Crystal  Space group  System  Method  Remark  Result
amorphous multicomponent oxide with In, Ga and Zn cations in a mole ratio of 4:2:3  -  Ga atom (with a share of the trapped electrons; neighbours O at 1.87, 1.90 and 1.97 Å; nearest metal In at 2.65 Å; 1.51 Å from the defect) at an O vacancy (charge 0; the missing O was bonded to 1 In and 2 Ga; nearest metals Ga at 1.5 Å, In at 1.7 Å, Ga at 2.9 Å, In at 3.0 Å and Zn at 3.2 Å)  LAK ΔSCF on r2SCAN geometries  not checked against measurements; a learned potential made the glass  ΔE_B(Ga 2p) with respect to the pristine-film Ga average -0.40 eV
dissociative ionization of gaseous CHF2 into CF2 + H⁺ + 2 e⁻ by electron impact  -  -  PBE0-D3(BJ)//ωB97X-D3(BJ)  not checked against measurements  thermochemical reaction threshold ΔE(0 K) 16.54 eV
OH-terminated α-cristobalite SiO2(101) bearing 4.9 single Si–OH groups per square nanometer  -  intact adsorbed SiF2, adsorption density 0.61 nm⁻²  r2SCAN on r2SCAN+rVV10 geometries  at best metastable, as a reacted form is lower  adsorbate-induced vacuum level shift relative to the adsorbate-free surface 0.18 eV
β-silicon nitride  -  complex of a N vacancy and Mg replacing Si, nitrogen site having 3 silicon neighbours, mean distance 1.73 Å, excess of spin-up over spin-down worth 1 μB at charge 0 and 0 μB at charge -1  HSE06  one charge is never the lowest (negative U); such values missed their lab check  effective harmonic phonon energy of the q = 0 potential energy curve in the 0/-1 configuration coordinate diagram 33 meV; Franck–Condon energy E_FC in final charge state -1, from the ground-state geometry of initial charge state 0 1.59 eV; dimensionless Huang–Rhys coupling constant S for the defect relaxing in charge state -1 from its charge 0 geometry 34; effective harmonic phonon energy of the q = -1 potential energy curve in the 0/-1 configuration coordinate diagram 43 meV; full width at half maximum of the emission band at 0 K for electron capture at charge 0 0.65 eV
gas-phase ion-pair formation e⁻ + GeCl(NMe2) → GeCl⁺ + NMe2⁻ + e⁻  -  -  r2SCAN-D4//ωB97X-D3(BJ)  not checked against measurements  thermochemical reaction threshold ΔE(0 K) 10.25 eV
ZnO(0001) (wurtzite, hydroxylated, 5.6 bridging OH/nm²)  -  surface O atom (bonded to 3 Zn, and to Zn of the adsorbate; 0.1 Å below the adsorbate-free surface's top heavy atom) beside the adsorbed product of the step O-ZnEt* + O3 → O-Zn(OOOEt)* (earlier: ZnEt2 binds at O-H and loses Et as C2H6), adsorption density 0.92 nm⁻²  r2SCAN ΔSCF on r2SCAN+rVV10 geometries  its lab check passed, but had no case like this; the slab has an unscreened polarization field; the product may have lower forms  O 1s final-state shift vs. the substrate line -0.03 eV
(-111)-oriented monoclinic HfO2 after surface hydroxylation (2.3 × 10¹⁴ terminal and 2.3 × 10¹⁴ bridging OH groups/cm²)  -  C atom (bonded to H, N and C) of intact adsorbed pyrrole, adsorption density 0.76 nm⁻²  r2SCAN ΔSCF on r2SCAN+rVV10 geometries  its lab check passed, but had no case like this  carbon 1s ionisation energy referred to the adsorbate-free surface's vacuum level after calibration against a single measured line 290.32 eV
GeF3-SiH3 + H2O2 reaction in water (Ge–Si bond oxidation, cluster model of SiGe)  -  3 additional explicit water molecules, 1 M etchant, stepwise oxidation  ωB97M-V/SMD//B3LYP-D4  this method missed its lab check; another path, with a much lower barrier, may be taken instead; ωB97M-V's barriers for Ge and SiGe are far above those from measured etch rates  ΔG‡ at 25 °C (maximum rise in G from the reactants or any prior minimum) 67.0 kJ mol⁻¹; log₁₀(k_TST/s⁻¹) per bond (25 °C, [etchant] = 1 M) 1.1
bare NiAl(110)  -  F atom (in F3S; bonded to S; one of 3 alike) of reacted SF6 (split into F3S (on Ni) and 3 × F (on Al)), coverage 1.08 per nm²  r2SCAN on r2SCAN+rVV10 geometries  other products may be lower  F Bader charge (ground state) -0.66 e; atoms-in-molecules (AIM) charge on F with the core vacancy present and its charge counted 0.00 e; Bader electrons gained by the adsorbate upon core-hole creation (overestimates the charge transfer) 0.86; difference between the highest and lowest initial-state F 1s shifts of like atoms 0.20 eV
low-density a-InGaZnO4 (ρ = 5.53 g/cm³)  -  O atom (bonded to 1 In and 2 Ga; 2.29 Å from the defect) at an O vacancy holding two H (charge +2; as one H on metal and a hydroxyl; the missing O was bonded to 1 In, 1 Ga and 1 Zn; nearest metals Zn at 1.9 Å, In at 2.1 Å, Ga at 2.7 Å, Zn at 3.4 Å and Zn at 3.4 Å)  HSE06 on r2SCAN geometries  such values missed their lab check; a learned potential made the glass  C_Q(¹⁷O) 5.34 MHz
trigonal tantalum hemicarbide (Ta2C)  P-3m1  -  r²SCAN  -  unit-cell edge length a 3.113 Å; lattice constant c 4.946 Å
O-covered Cu(100) at a coverage of 7.9 O atoms/nm², starting from the clean surface  -  removal of one surface atom as Cu(g), lateral cell area of 1.01 nm²  rev-vdW-DF2//r2SCAN+rVV10  not checked against measurements; an upper bound  lowest-energy removal cost among the sites examined, any ligands taken off the surface 3.46 eV
neutral Ge atom interacting with a neutral Ir atom in vacuum  -  ΔE = E_pair − ΣE_atom, lowest electronic state identified  scalar-relativistic PBE0  not checked against measurements  interaction energy at a separation of 0.35 Å 8484.3 eV; interaction energy at a separation of 0.4 Å 5787.8 eV; interaction energy at a separation of 0.45 Å 4079.9 eV; interaction energy at a separation of 0.5 Å 2927.3 eV; interaction energy at a separation of 0.6 Å 1529.4 eV; interaction energy at a separation of 0.7 Å 843.2 eV
reaction Mo(N(CH3)2)* + O* → Mo(CH3NCH2)* + OH* on Mo(111)  -  -  harmonic transition-state theory on r2SCAN+rVV10//rev-vdW-DF2  the same calculation in rev-vdW-DF2 missed its lab check on barriers  log10 k_fwd (s⁻¹ per site, unit coverages) at 200 °C 2.2; log10 k_fwd (s⁻¹ per site, unit coverages) at 300 °C 4.1; log10 k_fwd (s⁻¹ per site, unit coverages) at 400 °C 5.3; log10 k_b (s⁻¹ per site, unit coverages) at 300 °C 8.3
gaseous SbCl2Br  -  name: bromodichloroantimony  binary-encounter-Bethe (BEB) theory on Hartree-Fock orbitals with an ωB97M-V threshold  not checked against measurements  total ionization cross section at an incident electron energy of 100 eV 13.0 Å²; total ionization cross section at an incident electron energy of 200 eV 9.83 Å²; total ionization cross section at an incident electron energy of 500 eV 5.53 Å²; total ionization cross section at an incident electron energy of 1000 eV 3.29 Å²
neutral As atom interacting with a neutral Se atom in vacuum  -  ΔE = E_pair − ΣE_atom, lowest electronic state identified  scalar-relativistic ωB97M-V  not checked against measurements  interaction energy at a separation of 2 Å -2.997 eV
Al(iBu)3 adsorbed on hydroxylated α-Al2O3(0001), with 15.3 bridging OH per nm²  -  molecular adsorbate, areal density 0.73 nm⁻²  RPBE-D3//r2SCAN+rVV10  not checked against measurements  energy of adsorption, negative when adsorption is favorable -1.73 eV
reaction Mo(N(CH3)2)* + H* → Mo* + HN(CH3)2* on Si-terminated hexagonal MoSi2(10-11)  -  -  r2SCAN+rVV10//rev-vdW-DF2  the same calculation in rev-vdW-DF2 missed its lab check; the saddle is only one stage's, and another may be higher; DFT didn't follow the whole path  ΔE‡ from the separately adsorbed reactants 2.03 eV
the aqueous cleavage of the Sn-O bond of Sn(OH)2F-OSn(OH)3 (a cluster model of SnO2) by HF  -  3 further explicit waters, etchant at 1 mol/L, a path on which the metal first binds the new group  ωB97M-V/C-PCM//B3LYP-D4  this method missed its lab check; includes the metal's uptake of water; the metal may hold too few waters; forms with a further bridge, which can be much lower, were left out  ΔG of the reactant complex vs. separated reactants (25 °C) -96.4 kJ mol⁻¹; Gibbs free energy of the first transition state (Sn-F bond formation and 2 H transfers) relative to the separated reactants at 25 °C -75.5 kJ mol⁻¹; Gibbs free energy of the intermediate (bond intact, new non-water ligand on the metal) relative to the separated reactants at 25 °C -129.9 kJ mol⁻¹; product-complex free energy at 25 °C, referenced to the free reactants -109.3 kJ mol⁻¹
elementary step CH3C(CH)O* → CH3CCH* + O* at the Al/Rh-terminated (110) surface of RhAl  -  -  harmonic transition-state theory on optB88-vdW//rev-vdW-DF2  the same calculation in rev-vdW-DF2 missed its lab check on barriers  log₁₀ of the forward rate constant k_f (s⁻¹) at 200 °C 4.9; log₁₀ of the forward rate constant k_f (s⁻¹) at 300 °C 6.3; log₁₀ of the forward rate constant k_f (s⁻¹) at 400 °C 7.3; log10 k_b (s⁻¹ per site, unit coverages) at 300 °C 0.5
Ta-substituted 2H-MoTe2 (P63/mmc, 12.5% of the Mo sublattice, 1.6×10²¹ dopants/cm³)  -  bulk layered structure, periodically repeated neutral impurities, r2SCAN+rVV10 lattice of the pure host, spin-orbit coupling not included  HSE06 on r2SCAN+rVV10 geometries  not checked against measurements  free-hole density normalized to the dopant density (p/N_dop) 1; computed intrinsic band gap of the host material 1.181 eV
cubic AlCu4  P213  -  rev-vdW-DF2  -  cell volume per atom 12.4 Å³ per atom
otherwise H-passivated (111) surface of Si  -  band of the antisymmetric deformation of SiH3 bonded to Si (2 modes per cell) at the reacting site after the step SiH4(g) → SiH3* + H* (at two neighbouring top atoms (bare Si and bare Si)), lateral cell size 1.2 nm²  GGA-PBEsol  the product may have lower forms  intensity-weighted band centre (harmonic) 885 cm-1
the 180° domain wall on (11-20) in wurtzite CdSe  -  the armchair inversion boundary, at -3% biaxial strain across the polar axis  r2SCAN+rVV10  not checked against measurements  domain wall energy 159.5 mJ/m²; domain-wall motion barrier per unit wall area 120.1 mJ/m²; E_c for barrierless motion of the whole domain wall (0 K) 22 MV/cm; change in polarization across the domain wall 108.8 μC cm⁻²
Si at the coincidence interface of Mo(110) with N-terminated TiN(111)  -  one solute atom per 0.98 nm², matched at 14:13 surface cells, rotated by 0.8°, TiN strained by 0.2% and -2.7%  RPBE  the same calculation in r2SCAN missed its lab check; an idealized interface, with no sites tried inside the TiN; the fracture surfaces are metastable  Δ(2γ_int) per solute atom in the Rice-Wang model, solute on the Mo fracture surface (negative = embrittling) -1.22 eV
GaEt3 adsorbed on bare Pt(111)  -  molecular adsorbate, areal density 0.94 nm⁻²  rev-vdW-DF2  at best metastable, as a reacted form is lower in r2SCAN+rVV10  shortest bond from adsorbate Ga to surface Pt 2.76 Å
gaseous BiH2  -  name: bismuth dihydride  CCSD(T)//ωB97X-D3(BJ)  -  adiabatic ionization energy 8.12 eV
clean (100) surface of TiN  -  reaction Ru(EtCp)(dmpd) → Ru(EtCp)* + dmpd* (Ru(EtCp)(dmpd) = (2,4-dimethylpentadienyl)(ethylcyclopentadienyl)ruthenium) at a full inhibitor layer of acetic acid (bound by AcOH → C2H3O2* + ½ H2; 5.6 per nm²), less one molecule per cell,, lateral cell area: 1.78 nm²  r2SCAN+rVV10  not checked against measurements; a product has no bond to the surface, and might desorb  reaction energy from the separated reactants to the adsorbed products 0.48 eV
V_O defect in amorphous In-Ga-Zn oxide, In/Ga/Zn = 2/1/3  -  N = 162 atoms, sample 1  r2SCAN + transition-state theory  a learned potential made the glass; not checked against measurements; corrected for the glass's own relaxation  log10 of the defect diffusivity in cm²/s, charge +2, 100 °C -26.0; log10 of the defect diffusivity in cm²/s, charge +2, 200 °C -20.8; log10 of the defect diffusivity in cm²/s, charge +2, 300 °C -17.5; log10 of the defect diffusivity in cm²/s, charge +2, 400 °C -15.2
the reactant complex of the gas-phase oxidative addition Rh(C2H4)Cp + HI → RhH(C2H4)CpI  -  singlet  ωB97X-D3(BJ)  -  length of the I–H bond that is cleaved in the reaction 1.62 Å; I-H Mayer bond order (bond broken by the reaction) 0.94; r(Rh–I) for the bond made in the reaction 2.58 Å; MBO(Rh–I) for the bond formed during the reaction 0.58; r(Rh–H) for the bond made in the reaction 3.39 Å; MBO(Rh–H) for the bond formed during the reaction 0.00
AlN  P63mc  ordered alloy with Ge on 1 of 8 Al sites, wurtzite structure, neutral Al7GeN8 cell of symmetry P3m1, in tension along [0001], other stresses relaxed  r²SCAN  run without spin, though a magnetic state lies lower at the highest stress  ΔV/V_0 at 1% tensile strain 0.5 %; ΔV/V_0 at 2.5% tensile strain 1.3 %; ΔV/V_0 at 5% tensile strain 2.8 %; ΔV/V_0 at 7.5% tensile strain 4.5 %; ΔV/V_0 at 10% tensile strain 6.4 %; ΔV/V_0 at 12.5% tensile strain 8.5 %
cubic purple plague (AuAl2)  Fm-3m  Al on Au's site paired with one Au vacancy  r2SCAN + transition-state theory with r2SCAN vibrations  this method missed its lab check on diffusion in compounds  lg D of the migrating defect, D in cm² s⁻¹, 300 °C -15.7